Simulation summary

With PBEsol+SOC, we obtain for SrPdSb2O6 [R3] a calculated lowest direct bandgap of 0.539 eV.